Compound	Symmetry	Method	Remark	E_f [eV/atom]
MnFeSi	P6₃/mmc, no. 194	MACE-MPA-0 (machine-learned potential)	-	-0.35
TaRu₃N₄	P3̄m1, no. 164	PBE	-	0.33
AuGaTe₂	R3̄m, no. 166	PET-OMat-S (machine-learned potential)	-	-0.13
Ga2InP2Sb	P3m1	PBE	-	-0.23
Sc₅YN₆	C2/m, no. 12	PBE	doubtful: it includes the strain energy of another functional's geometry	-1.84
B₅P₃N₂	R3m, no. 160	PET-OMAD-S (machine-learned potential)	-	-0.34
InGa₃Al₂N₆	Cm, no. 8	PBE	-	-0.62
Y₂RuAlO₆	Fm3̄m, no. 225	PBEsol	doubtful: it includes the strain energy of another functional's geometry	-2.58